When Cu₃PdSn₄Sr₂ (P4̄m2, No. 115) is calculated with r2SCAN, the resistivity × MFP, worst axis is 33.4 ×10⁻¹⁶ Ω m².
We ran r2SCAN on Pd₂SbZr (P6₃/mmc, No. 194) and found that its ε′(633 nm) is 5.8 and its ε″(633 nm) is 18.
We ran r2SCAN on Y2Si3 (Imm2) (remark: metallic, and in good metals electrons carry most of the heat) and found that its κel at 300 K from the Wiedemann–Franz relation is 15 W/mK, its K/G is 1.79, its longitudinal sound velocity is 5.96 km s⁻¹, its speed of sound (transverse waves) is 3.37 km s⁻¹, its average speed of sound is 3.75 km s⁻¹, its Debye temperature θD is 402 K and its minimum lattice thermal conductivity κ_min is 0.91 W/mK.
We ran r²SCAN+rVV10 on HfTe₄Ti₂ (C2/m, No. 12) and found that its d ln μ/d ln V of the magnetic moment μ is 2.98 and its modulus of hydrostatic compression is 54.0 GPa.
When AgBr5 (P21/m) is calculated with r²SCAN+rVV10, the number of electrons in occupied 4d states per Ag atom is 9.9, the occupied Ag 4d band centre relative to the VBM is -2.14 eV, the number of electrons in occupied 4p states per Br atom is 5.1 and the occupied Br 4p band centre relative to the VBM is -2.34 eV.
We ran r2SCAN on AcIrO₆Sc (P312, No. 149) and found that its n-type DOS effective mass is 17 m_0, its effective density of states in the conduction band at 300 K is 1.7e+21 per cm³, its energy of the next same-spin conduction band above the lowest conduction band is 0.03 eV, its effective mass of holes is 4.5 m_0, its m*_DOS,h is 4.1 m_0 and its effective density of states at the valence band edge at 300 K is 2.1e+20 per cm³.
We ran r²SCAN+U on Ba₃CoTa₂O₉ (barium cobalt tantalate) (P3̄m1, No. 164) and found that its n-type DOS effective mass is 1.0 m_0, its effective density of states in the conduction band at 300 K is 2.6e+19 per cm³, its energy of the next same-spin conduction band above the lowest conduction band is 0.64 eV, its effective mass of holes is 6.3 m_0, its m*_DOS,h is 6.4 m_0 and its effective density of states at the valence band edge at 300 K is 4e+20 per cm³.
We ran r2SCAN on Au₄Ca₂Ga₃Mn (P4̄m2, No. 115) and found that its volume per atom is 20 A^3/atom.
When Ti3Au2In3 (P-62m) is calculated with r2SCAN, the spontaneous magnetization is 0.055 T and the electron spin polarisation at εF is 12 %.
We ran r2SCAN on AgAl₂Ta (P4/mmm, No. 123) and found that its average interband ε₂ between 800 and 2500 nm is 18.
We ran r2SCAN on Ga₆In₅ (C2/m, No. 12) and found that its number of electrons in occupied 5s states per In atom is 1.2, its occupied In 5s band centre relative to EF is -4.74 eV, its number of electrons in occupied 5p states per In atom is 1.6, its occupied In 5p band centre relative to EF is -3.83 eV, its number of electrons in occupied 4s states per Ga atom is 1.2 and its occupied Ga 4s band centre relative to EF is -5.68 eV.
When AlGa₂Ta₂ (C2/c, No. 15) is calculated with r2SCAN, the resistivity × MFP, worst axis is 19.8 ×10⁻¹⁶ Ω m².
When At₆VZr (P3̄1m, No. 162) is calculated with r²SCAN+rVV10, the theoretical Eg (direct) is 1.18 eV and the theoretical band gap in the presence of spin-orbit coupling is 0.59 eV.
When CdCsTe₃Tm (Cmcm, No. 63) is calculated with r²SCAN+rVV10, the VB1–VB2 splitting is 0.06 eV.
When ordered Hg₀.₅Zn₀.₅Te (Pmn2₁, No. 31) is calculated with r²SCAN+rVV10 shifted to the HSE06 gap, the refractive index at 589 nm for light polarized along a is 3.31, the RI at 589 nm (along b) is 3.43 and the index of refraction along c at a wavelength of 589 nm is 3.32.
We ran r²SCAN + spin-orbit coupling on Ca₂O₅Te (P2₁/c, No. 14) and found that its r2SCAN band gap with spin-orbit coupling is 3.40 eV.
We ran r²SCAN+rVV10 on C14H24F4N4Ti (P-1) and found that its 45 component of the elastic stiffness tensor in Voigt notation is -0.3 GPa, its 46 component of the elastic stiffness tensor in Voigt notation is 3.8 GPa and its 56 component of the elastic stiffness tensor in Voigt notation is -0.6 GPa.
We ran r2SCAN on Bi₅MnZr₁₀ (I422, No. 97) and found that its DOS(EF) is 0.71 per eV per atom.
We ran r²SCAN+U on Cl₆PuSr (R3̄, No. 148) and found that its width of the fully spin-polarized energy window below the VBM is 0.37 eV and its opposite-spin CBM relative to the overall CBM is 1.07 eV.
We ran r2SCAN on Zr2Pd2GaBi (I-42d) and found that its mn* parallel to the (001) plane is 0.53 m_0 and its me*[001] is 1.1 m_0.
We ran r²SCAN + spin-orbit coupling on Ba₂OSe (Pmn2₁, No. 31) and found that its r2SCAN band gap with spin-orbit coupling is 2.32 eV.
When C₂₆H₃₂N₂ (P1̄, No. 2) is calculated with r²SCAN+rVV10, the n-type DOS effective mass is 4.5 m_0, the effective density of states in the conduction band at 300 K is 2.4e+20 per cm³, the E_CB2 − E_CB1 is 1.36 eV, the effective mass of holes is 8.7 m_0, the m*_DOS,h is 9.0 m_0 and the effective density of states at the valence band edge at 300 K is 6.8e+20 per cm³.
We ran r²SCAN+rVV10 on NiV2S5 (Cmcm) and found that its number of electrons in occupied 3d states per Ni atom is 8.6, its occupied Ni 3d band centre relative to EF is -2.64 eV, its number of electrons in occupied 3d states per V atom is 3.8, its occupied V 3d band centre relative to EF is -2.94 eV, its number of electrons in occupied 3p states per S atom is 4.4 and its occupied S 3p band centre relative to EF is -3.60 eV.
When BaH₆IrNa (F4̄3m, No. 216) is calculated with r2SCAN, the n-type DOS effective mass is 1.4 m_0, the effective density of states in the conduction band at 300 K is 3.9e+19 per cm³, the E_CB2 − E_CB1 is 2.34 eV, the effective mass of holes is 48 m_0, the m*_DOS,h is 45 m_0 and the effective density of states at the valence band edge at 300 K is 7.5e+21 per cm³.
When CoNb₂S₆ (P1̄, No. 2) is calculated with r²SCAN+rVV10, the Bader partial charge averaged over Co sites is 0.63 e, the Bader partial charge averaged over Nb sites is 1.93 e and the Bader partial charge averaged over S sites is -0.75 e.
We ran r2SCAN on Ba₂N₂PtRh (Pmmm, No. 47) and found that its number of electrons in occupied 5p states per Ba atom is 6.0, its occupied Ba 5p band centre relative to EF is -13.14 eV, its number of electrons in occupied 5d states per Pt atom is 8.5, its occupied Pt 5d band centre relative to EF is -3.65 eV, its number of electrons in occupied 4d states per Rh atom is 8.0 and its occupied Rh 4d band centre relative to EF is -2.24 eV.
We ran r2SCAN on Cu₆Ga (R3̄, No. 148) and found that its copper 3d density of states at the Fermi energy per eV per copper atom is 0.11, its gallium 4s density of states at the Fermi energy per eV per gallium atom is 0.087 and its gallium 4p density of states at the Fermi energy per eV per gallium atom is 0.44.
When Y6ZnSi2 (Immm) is calculated with r2SCAN, the ε′(633 nm) is 2.2 and the ε″(633 nm) is 17.
When C14 ZrFe2 (P63/mmc) is calculated with r2SCAN, the resistivity × MFP, worst axis is 20.2 ×10⁻¹⁶ Ω m² and the degree of spin polarization of the current is 35 %.
We ran r2SCAN on Ag₄Al₇ (C2/m, No. 12) and found that its hyperbolic bandwidth is 0.00 eV and its average interband ε₂ between 800 and 2500 nm is 78.
We ran r2SCAN on Er₅Ga₃ (P6₃/mcm, No. 193) and found that its number of electrons in occupied 5d states per Er atom is 1.9, its occupied Er 5d band centre relative to EF is -1.45 eV, its number of electrons in occupied 4s states per Ga atom is 1.2, its occupied Ga 4s band centre relative to EF is -5.96 eV, its number of electrons in occupied 4p states per Ga atom is 2.6 and its occupied Ga 4p band centre relative to EF is -1.32 eV.
When YFeCuSi2 (I-4m2) is calculated with r2SCAN, the volume per atom is 16 A^3/atom.